PBEsol+D3(BJ) run on tetragonal Ga2 Se2 Te1 [I41md], (100) in-plane biaxial strain of -1% finished: harmonic average of the effective mass of holes over crystal directions = 0.429 m_e
MACE-MPA-0 (machine-learned potential) run on orthorhombic Al2 In3 P3 Sb2 [Imm2], uniaxial strain ε = -1% along [100] finished: cell volume per atom = 27.4 A^3/atom
PBEsol run on L10 CoPt [P4/mmm], (001) in-plane biaxial strain of -1.5% finished: strain perpendicular to the (001) plane = 1.522 %
HSE06 run on orthorhombic B2 Ni3 Pd1 [Fmm2] finished: D(E) averaged from about 0.2 eV below to about 0.2 eV above EF = 0.355 states/eV per atom
HSE06 run on orthorhombic Al4CO4 (aluminum tetraoxycarbide) [Cmc21], [010]–[100] shear strain: +4.5% finished: electron effective mass = 0.39 m_e
PBEsol+DMFT run on monoclinic Bi2 O6 Ru1 [C2/m], (100) in-plane biaxial strain of -1.6% finished: long-time d-shell moment in the paramagnet (maximum over sites) = 0.229 Bohr magnetons, maximum short-time (τ = 0) d-shell moment = 1.679 Bohr magnetons, mass enhancement m*/m = 1.184
LDA run on Sc2TiBiO6 [R3] finished: largest atomic spin magnetic moment = 0.542 Bohr magnetons
r2SCAN run on monoclinic Cr1 Rh6 Ru2 [C2/m], (001) in-plane biaxial strain of -1.2% finished: longest center-to-vertex distance in the Rh coordination polyhedron = 2.803 Å, strain perpendicular to the (001) plane = 0.763 %
PET-OMAD-S (machine-learned potential) run on orthorhombic Ga1 Pt3 Y4 [Pmm2] finished: cell volume per atom = 21.8 A^3/atom
OFR2 run on tetragonal Ge2 Ni2 Pd1 Rh1 [P4mm] (remark: doubtful: it includes the strain energy of another functional's geometry) finished: E_form = -0.43 eV atom⁻¹
r2SCAN run on cubic lanthanum oxide finished: theoretical minimum direct band gap = 4.070 eV [measured: La2O3 (C-form, Ia-3): optical gap 5.6 eV (film, onset of strong absorption, UV absorption edge)]
r2SCAN run on orthorhombic Cu1 Ga1 Mg2 Se4 [Ama2] (remark: doubtful) finished: harmonic average of the effective mass of holes over crystal directions = 0.602 m_e
PBEsol run on tetragonal Sc2Ge2O7 (scandium pyrogermanate) [P43212] (remark: without LO-TO splitting) finished: highest Γ-point phonon frequency = 901 cm-1
RPA@r2SCAN run on orthorhombic As1 In3 P2 [Immm] finished: E_form = -0.06 eV atom⁻¹
PBEsol run on tetragonal Cr7 Pb1 [I4/mmm], with the lattice vectors of Cr7Ga (remark: doubtful) finished: theoretical VBM–CBM gap = 0.00 eV
EAM (force field) run on tetragonal Ni5 Pd1 [P4/mmm] finished: C44 = 96.57 GPa, Poisson's ratio (Voigt–Reuss–Hill average) = 0.316, polycrystalline P-wave velocity = 5.156 km s⁻¹, polycrystalline shear wave velocity = 2.674 km s⁻¹, Debye temperature (elastic) = 393.1 K